DFT results

Cu$_2$PdY$_8$ in C2/m, monoclinic
functional: r²SCAN
number of electrons in occupied 4d states per Y atom: 2.1
normalized first moment of the occupied Y 4d projected density of states about E$_F$: -1.33 eV
number of electrons in occupied 4d states per Pd atom: 9.2
normalized first moment of the occupied Pd 4d projected density of states about E$_F$: -3.47 eV
number of electrons in occupied 3d states per Cu atom: 9.6
normalized first moment of the occupied Cu 3d projected density of states about E$_F$: -3.25 eV

ordered Hf$_{0.5}$Zr$_{0.5}$CuGa in P$\bar{6}$m2, hexagonal
functional: r²SCAN
number of electrons in occupied 4s states per Ga atom: 1.2
normalized first moment of the occupied Ga 4s projected density of states about E$_F$: -6.97 eV
number of electrons in occupied 4p states per Ga atom: 2.6
normalized first moment of the occupied Ga 4p projected density of states about E$_F$: -2.78 eV

Zr2CoNi3Si4 in P-4m2
functional: r²SCAN
number of electrons in occupied 4d states per Zr atom: 3.2
normalized first moment of the occupied Zr 4d projected density of states about E$_F$: -2.66 eV
number of electrons in occupied 3d states per Co atom: 7.9
normalized first moment of the occupied Co 3d projected density of states about E$_F$: -2.27 eV
number of electrons in occupied 3d states per Ni atom: 8.9
normalized first moment of the occupied Ni 3d projected density of states about E$_F$: -2.90 eV

RuCrV$_6$ in Pm$\bar{3}$, cubic
functional: r²SCAN
number of electrons in occupied 3d states per V atom: 3.9
normalized first moment of the occupied V 3d projected density of states about E$_F$: -1.60 eV
number of electrons in occupied 3d states per Cr atom: 5.1
normalized first moment of the occupied Cr 3d projected density of states about E$_F$: -1.77 eV
number of electrons in occupied 4d states per Ru atom: 7.3
normalized first moment of the occupied Ru 4d projected density of states about E$_F$: -2.98 eV

WGaSr$_2$O$_6$ in P2$_1$/c, monoclinic
functional: r2SCAN+U
number of electrons in occupied 2p states per O atom: 5.1
mean energy of the filled oxygen 2p states measured from the valence band edge: -4.37 eV

Sn$_4$AgNi$_3$Y$_2$ in P$\bar{4}$m2, tetragonal
functional: r²SCAN
number of electrons in occupied 5s states per Sn atom: 1.4
normalized first moment of the occupied Sn 5s projected density of states about E$_F$: -8.01 eV
number of electrons in occupied 5p states per Sn atom: 3.0
normalized first moment of the occupied Sn 5p projected density of states about E$_F$: -3.23 eV

SnAgSeF in P4/nmm, tetragonal
functional: r²SCAN
number of electrons in occupied 4d states per Ag atom: 9.8
mean energy of the filled silver 4d states measured from the valence band edge: -4.09 eV
number of electrons in occupied 5s states per Sn atom: 1.9
mean energy of the filled tin 5s states measured from the valence band edge: -5.56 eV
number of electrons in occupied 5p states per Sn atom: 1.0
mean energy of the filled tin 5p states measured from the valence band edge: -4.35 eV

TaMnFeIr in F-43m
functional: r²SCAN
number of electrons in occupied 5d states per Ta atom: 4.0
normalized first moment of the occupied Ta 5d projected density of states about E$_F$: -3.22 eV
number of electrons in occupied 3d states per Mn atom: 5.6
normalized first moment of the occupied Mn 3d projected density of states about E$_F$: -2.59 eV
number of electrons in occupied 3d states per Fe atom: 7.0
normalized first moment of the occupied Fe 3d projected density of states about E$_F$: -1.59 eV

AgRhMg in P3m1, trigonal
functional: r²SCAN
number of electrons in occupied 4d states per Rh atom: 8.9
normalized first moment of the occupied Rh 4d projected density of states about E$_F$: -1.49 eV
number of electrons in occupied 4d states per Ag atom: 9.8
normalized first moment of the occupied Ag 4d projected density of states about E$_F$: -4.84 eV

ordered La$_2$NBr$_{0.5}$Cl$_{0.5}$ in P$\bar{6}$m2, hexagonal
functional: r²SCAN
number of electrons in occupied 4p states per Br atom: 5.3
normalized first moment of the occupied Br 4p projected density of states about E$_F$: -6.22 eV
number of electrons in occupied 3p states per Cl atom: 5.3
normalized first moment of the occupied Cl 3p projected density of states about E$_F$: -6.98 eV

Al$_2$ZnSc in Ama2, orthorhombic
functional: r²SCAN
number of electrons in occupied 3d states per Sc atom: 2.2
normalized first moment of the occupied Sc 3d projected density of states about E$_F$: -1.88 eV
number of electrons in occupied 3d states per Zn atom: 9.9
normalized first moment of the occupied Zn 3d projected density of states about E$_F$: -7.54 eV
number of electrons in occupied 3p states per Al atom: 2.5
normalized first moment of the occupied Al 3p projected density of states about E$_F$: -3.45 eV

PdAg$_7$F$_{12}$ in R$\bar{3}$, rhombohedral
functional: r²SCAN
number of electrons in occupied 4d states per Ag atom: 9.8
normalized first moment of the occupied Ag 4d projected density of states about E$_F$: -1.87 eV
number of electrons in occupied 4d states per Pd atom: 7.7
normalized first moment of the occupied Pd 4d projected density of states about E$_F$: -4.50 eV
number of electrons in occupied 2p states per F atom: 5.6
normalized first moment of the occupied F 2p projected density of states about E$_F$: -4.21 eV

AlTm$_2$Si$_2$ in Immm, orthorhombic
functional: r²SCAN
number of electrons in occupied 5d states per Tm atom: 2.3
normalized first moment of the occupied Tm 5d projected density of states about E$_F$: -2.20 eV
number of electrons in occupied 3p states per Al atom: 2.2
normalized first moment of the occupied Al 3p projected density of states about E$_F$: -3.55 eV
number of electrons in occupied 3p states per Si atom: 3.0
normalized first moment of the occupied Si 3p projected density of states about E$_F$: -3.13 eV

Bi$_2$PdMg$_8$ in C2/m, monoclinic
functional: r²SCAN
number of electrons in occupied 4d states per Pd atom: 9.7
normalized first moment of the occupied Pd 4d projected density of states about E$_F$: -3.37 eV
number of electrons in occupied 6s states per Bi atom: 1.9
normalized first moment of the occupied Bi 6s projected density of states about E$_F$: -11.23 eV
number of electrons in occupied 6p states per Bi atom: 4.8
normalized first moment of the occupied Bi 6p projected density of states about E$_F$: -2.71 eV

GaAu$_2$Cu$_6$ in C2/m, monoclinic
functional: r²SCAN
number of electrons in occupied 4p states per Ga atom: 2.7
normalized first moment of the occupied Ga 4p projected density of states about E$_F$: -4.12 eV

TlAt$_5$ in Cm, monoclinic
functional: r2SCAN+rVV10
number of electrons in occupied 6s states per Tl atom: 2.0
mean energy of the filled thallium 6s states measured from the valence band edge: -4.58 eV
number of electrons in occupied 6p states per Tl atom: 1.1
mean energy of the filled thallium 6p states measured from the valence band edge: -3.73 eV
number of electrons in occupied 6p states per At atom: 5.0
mean energy of the filled astatine 6p states measured from the valence band edge: -1.85 eV

Ga$_4$Zn$_2$Hf$_3$ in C2/m, monoclinic
functional: r²SCAN
number of electrons in occupied 5d states per Hf atom: 3.3
normalized first moment of the occupied Hf 5d projected density of states about E$_F$: -2.66 eV
number of electrons in occupied 3d states per Zn atom: 9.9
normalized first moment of the occupied Zn 3d projected density of states about E$_F$: -8.11 eV
number of electrons in occupied 4s states per Ga atom: 1.1
normalized first moment of the occupied Ga 4s projected density of states about E$_F$: -7.82 eV

SnPt$_2$Sc$_2$ in P4/mbm, tetragonal
functional: r²SCAN
number of electrons in occupied 3d states per Sc atom: 1.8
normalized first moment of the occupied Sc 3d projected density of states about E$_F$: -2.73 eV
number of electrons in occupied 5d states per Pt atom: 9.0
normalized first moment of the occupied Pt 5d projected density of states about E$_F$: -3.62 eV
number of electrons in occupied 5s states per Sn atom: 1.5
normalized first moment of the occupied Sn 5s projected density of states about E$_F$: -7.69 eV

Ti$_3$NS$_3$ in P2$_1$/m, monoclinic
functional: r²SCAN
number of electrons in occupied 3d states per Ti atom: 2.6
normalized first moment of the occupied Ti 3d projected density of states about E$_F$: -3.16 eV
number of electrons in occupied 2p states per N atom: 4.2
normalized first moment of the occupied N 2p projected density of states about E$_F$: -5.56 eV
number of electrons in occupied 3p states per S atom: 4.6
normalized first moment of the occupied S 3p projected density of states about E$_F$: -3.88 eV

Bi$_2$Ni$_4$ZrHf$_2$Sb$_2$ in I$\bar{4}$2m, tetragonal
functional: r²SCAN
number of electrons in occupied 6s states per Bi atom: 1.6
mean energy of the filled bismuth 6s states measured from the valence band edge: -11.30 eV
number of electrons in occupied 6p states per Bi atom: 3.7
mean energy of the filled bismuth 6p states measured from the valence band edge: -2.91 eV
number of electrons in occupied 5s states per Sb atom: 1.5
mean energy of the filled antimony 5s states measured from the valence band edge: -10.12 eV

RaSrCaSeO6 in F-43m
functional: r²SCAN
number of electrons in occupied 4p states per Se atom: 1.4
mean energy of the filled selenium 4p states measured from the valence band edge: -5.85 eV
number of electrons in occupied 2p states per O atom: 5.1
mean energy of the filled oxygen 2p states measured from the valence band edge: -2.06 eV

Ca2Ag15In2 in R-3m
functional: r²SCAN
number of electrons in occupied 4d states per Ag atom: 9.9
normalized first moment of the occupied Ag 4d projected density of states about E$_F$: -4.85 eV
number of electrons in occupied 5s states per In atom: 1.5
normalized first moment of the occupied In 5s projected density of states about E$_F$: -5.39 eV
number of electrons in occupied 5p states per In atom: 2.5
normalized first moment of the occupied In 5p projected density of states about E$_F$: -3.04 eV

ZrSc$_3$C$_2$Se$_2$ in P3m1, trigonal
functional: r²SCAN
number of electrons in occupied 3d states per Sc atom: 1.7
normalized first moment of the occupied Sc 3d projected density of states about E$_F$: -3.04 eV
number of electrons in occupied 4d states per Zr atom: 2.8
number of electrons in occupied 2p states per C atom: 3.5
normalized first moment of the occupied C 2p projected density of states about E$_F$: -2.50 eV
number of electrons in occupied 4p states per Se atom: 4.7

Fe2VGa in Fm-3m
functional: r²SCAN
number of electrons in occupied 4p states per Ga atom: 2.8
normalized first moment of the occupied Ga 4p projected density of states about E$_F$: -3.58 eV

V$_2$ZrSrO$_8$ in P$\bar{3}$m1, trigonal
functional: r²SCAN
number of electrons in occupied 4d states per Zr atom: 1.7
mean energy of the filled zirconium 4d states measured from the valence band edge: -3.23 eV
number of electrons in occupied 3d states per V atom: 2.9
mean energy of the filled vanadium 3d states measured from the valence band edge: -2.97 eV
number of electrons in occupied 2p states per O atom: 4.9
mean energy of the filled oxygen 2p states measured from the valence band edge: -1.95 eV

Co$_3$YSi$_2$ in P6/mmm, hexagonal
functional: r²SCAN
number of electrons in occupied 4d states per Y atom: 2.3
normalized first moment of the occupied Y 4d projected density of states about E$_F$: -2.65 eV
number of electrons in occupied 3d states per Co atom: 8.0
normalized first moment of the occupied Co 3d projected density of states about E$_F$: -1.80 eV
number of electrons in occupied 3p states per Si atom: 2.9
normalized first moment of the occupied Si 3p projected density of states about E$_F$: -4.12 eV

Zn$_5$Ca$_2$Si in Cmcm, orthorhombic
functional: r²SCAN
number of electrons in occupied 3d states per Zn atom: 10
normalized first moment of the occupied Zn 3d projected density of states about E$_F$: -7.40 eV
number of electrons in occupied 3p states per Si atom: 4.1
normalized first moment of the occupied Si 3p projected density of states about E$_F$: -2.13 eV

Ti$_5$Te in Cmmm, orthorhombic
functional: r²SCAN
number of electrons in occupied 3d states per Ti atom: 3.0
normalized first moment of the occupied Ti 3d projected density of states about E$_F$: -1.28 eV
number of electrons in occupied 5s states per Te atom: 1.6
normalized first moment of the occupied Te 5s projected density of states about E$_F$: -13.35 eV
number of electrons in occupied 5p states per Te atom: 4.4
normalized first moment of the occupied Te 5p projected density of states about E$_F$: -5.35 eV

Pd$_3$NiY$_4$ in Pm, monoclinic
functional: r²SCAN
number of electrons in occupied 4d states per Y atom: 2.0
normalized first moment of the occupied Y 4d projected density of states about E$_F$: -2.14 eV
number of electrons in occupied 3d states per Ni atom: 8.9
normalized first moment of the occupied Ni 3d projected density of states about E$_F$: -1.60 eV
number of electrons in occupied 4d states per Pd atom: 9.3
normalized first moment of the occupied Pd 4d projected density of states about E$_F$: -3.51 eV

C$_{20}$H$_{17}$NO$_2$ in P1, triclinic
functional: r2SCAN+rVV10
number of electrons in occupied 2p states per C atom: 2.8
mean energy of the filled carbon 2p states measured from the valence band edge: -5.49 eV
number of electrons in occupied 1s states per H atom: 0.7
mean energy of the filled hydrogen 1s states measured from the valence band edge: -5.81 eV
number of electrons in occupied 2p states per O atom: 4.2
mean energy of the filled oxygen 2p states measured from the valence band edge: -5.88 eV

Al$_2$AuPd in P4/mmm, tetragonal
functional: r²SCAN
number of electrons in occupied 4d states per Pd atom: 9.4
normalized first moment of the occupied Pd 4d projected density of states about E$_F$: -4.34 eV
number of electrons in occupied 5d states per Au atom: 9.6
normalized first moment of the occupied Au 5d projected density of states about E$_F$: -6.09 eV
number of electrons in occupied 3p states per Al atom: 2.3
normalized first moment of the occupied Al 3p projected density of states about E$_F$: -4.79 eV

RuCoMg$_2$As$_2$ in Ibam, orthorhombic
functional: r²SCAN
number of electrons in occupied 4p states per As atom: 4.1
normalized first moment of the occupied As 4p projected density of states about E$_F$: -4.54 eV